First-principles data

Within DFT-r2SCAN, MnMoN2 in P6_3/mmc, no. 194 is found to have a density of 7.44 g/cm^3, an energy above the convex hull of competing phases of -54 meV per atom and an atomisation energy per atom of 5.25 eV atom⁻¹.

Within DFT-r2SCAN, LiCa3NbN4 in I41/a is found to have a net magnetic moment μ of 0.0 μB/atom.

thiogallate-type CdAl2Se4 was studied in an optimally tuned hybrid (PBE-based), where its tuned short-range Hartree–Fock exchange fraction equals 36.1 % and its position variance ⟨r²⟩ − ⟨r⟩² of the tuning Wannier function equals 2.71 Å².

CsBeI3 in Immm, no. 71 was studied in DD-RSH-CAM with spin-orbit coupling, where its theoretical DD-RSH-CAM direct–fundamental gap difference Eg,dir − Eg equals 0.00 eV.